Simulation summary

1. the reaction Mo(Cp)* + O* → Mo* + cyclo[CH(O)CHCHCHCH]* on Mo(110): optB88-vdW//rev-vdW-DF2 (remark: the same calculation in rev-vdW-DF2 missed its lab check; the saddle has no imaginary mode on a rigid slab; the saddle is only one stage's, and another may be higher; a lower path, on which other bonds change too, may exist; the barrier may be far too high, as the path may not begin at the reactant's lowest pose; DFT didn't follow the whole path) reaction barrier referenced to the separately adsorbed reactants 2.23 eV
2. reaction Ru(Cp)* + O* → Ru* + cyclo[CH(O)CHCHCHCH]* on Ru(0001): rev-vdW-DF2 (remark: this method missed its lab check; the saddle is only one stage's, and another may be higher; DFT didn't follow the whole path) reaction barrier referenced to the separately adsorbed reactants 2.38 eV
3. CHCHC(O)CHCC* + O* → CCHC(O)CHCC* + OH* on Rh(211): RPBE//rev-vdW-DF2 reaction barrier referenced to the separately adsorbed reactants 1.65 eV
4. surface reaction IrF6(ads) + BH2(ads) → IrF5(ads) + BH2F(ads) on Ir(211): optB88-vdW//rev-vdW-DF2 (remark: the same calculation in rev-vdW-DF2 missed its lab check; DFT didn't follow the whole path; further bonds break past the saddle) reaction barrier referenced to the separately adsorbed reactants 0.40 eV